Simulation summary

Au3In3Sb in R-3 | DFT-r2SCAN | EFG tensor eigenvalue V_zz for Au 7.88 ×10²¹ V/m² | Au-site field-gradient asymmetry parameter 0.76 | magnitude of the Au quadrupole coupling constant 104 MHz | frequency of the uppermost Au NQR line 56.9 MHz
AuRhTe4 in P2/m | r2SCAN+rVV10 | EFG tensor eigenvalue V_zz for Au 26.2 ×10²¹ V/m² | Au-site field-gradient asymmetry parameter 0.30 | magnitude of the Au quadrupole coupling constant 347 MHz | frequency of the uppermost Au NQR line 176 MHz
Mn2FeAuN in P4/mmm | DFT-r2SCAN | EFG tensor eigenvalue V_zz for Mn -3.41 ×10²¹ V/m² | Mn-site field-gradient asymmetry parameter 0.60 | magnitude of the Mn quadrupole coupling constant 27.2 MHz | frequency of the uppermost Mn NQR line 7.68 MHz | EFG tensor eigenvalue V_zz for Fe 1.35 ×10²¹ V/m²
MgHf2Ir2 in P4/mbm | DFT-r2SCAN | EFG tensor eigenvalue V_zz for Hf 21.0 ×10²¹ V/m²
LaY2In2 in P-1 | DFT-r2SCAN | EFG tensor eigenvalue V_zz for La -5.40 ×10²¹ V/m² | La-site field-gradient asymmetry parameter 0.43 | magnitude of the La quadrupole coupling constant 26.9 MHz | frequency of the uppermost La NQR line 5.66 MHz
SrIrGa6 in P4/mmm | DFT-r2SCAN | EFG tensor eigenvalue V_zz for Ir 3.73 ×10²¹ V/m² | Ir-site field-gradient asymmetry parameter 0.00
Sc2IrGe2 in P4/mbm | DFT-r2SCAN | EFG tensor eigenvalue V_zz for Ir -1.10 ×10²¹ V/m² | Ir-site field-gradient asymmetry parameter 0.00
SrRhAuGa2 in P4/nmm | DFT-r2SCAN | EFG tensor eigenvalue V_zz for Au -5.74 ×10²¹ V/m² | Au-site field-gradient asymmetry parameter 0.00 | magnitude of the Au quadrupole coupling constant 76.0 MHz | frequency of the uppermost Au NQR line 38.0 MHz
Zr6CoAu2 in P-62m | DFT-r2SCAN | EFG tensor eigenvalue V_zz for Au 31.0 ×10²¹ V/m² | Au-site field-gradient asymmetry parameter 0.00
Sr2Pt2Cd in Immm | DFT-r2SCAN | EFG tensor eigenvalue V_zz for Pt -25.9 ×10²¹ V/m² | Pt-site field-gradient asymmetry parameter 0.97
CoPt in P4/nmm | DFT-r2SCAN | EFG tensor eigenvalue V_zz for Pt 4.52 ×10²¹ V/m² | Pt-site field-gradient asymmetry parameter 0.00
BaIrAuBi2 in P21/m | r2SCAN+rVV10 | EFG tensor eigenvalue V_zz for Ir -6.27 ×10²¹ V/m² | Ir-site field-gradient asymmetry parameter 0.26
La2IrAl3 in R-3m | DFT-r2SCAN | EFG tensor eigenvalue V_zz for Ir 5.35 ×10²¹ V/m² | Ir-site field-gradient asymmetry parameter 0.00
Ti2IrPd in P4/mmm | DFT-r2SCAN | EFG tensor eigenvalue V_zz for Ir 4.68 ×10²¹ V/m² | Ir-site field-gradient asymmetry parameter 0.00
PtCu2Zn4 in I4/mmm | DFT-r2SCAN | EFG tensor eigenvalue V_zz for Pt 2.88 ×10²¹ V/m² | Pt-site field-gradient asymmetry parameter 0.00
Zr2Ni3AuAl2 in P3m1 | DFT-r2SCAN | EFG tensor eigenvalue V_zz for Au -12.4 ×10²¹ V/m² | Au-site field-gradient asymmetry parameter 0.00 | magnitude of the Au quadrupole coupling constant 164 MHz | frequency of the uppermost Au NQR line 82.1 MHz